formula; case; functional; remark; scatter (1σ) of the core-level Ga 2p binding-energy shift (over 8 sites where that is Ga) [eV]; scatter (1σ) of the core-level Zn 2p binding-energy shift (over 10 sites where that is Zn) [eV]
a-InGaZnO4 (low density, 4.75 g/cc); metal atom (of those within 4 Å) whose 1s level changes most at an O vacancy (charge +2); LAK ΔSCF on r²SCAN geometries; "not checked against measurements; a learned potential made the glass; some sites include a lasting rearrangement of the glass"; 0.50; 0.52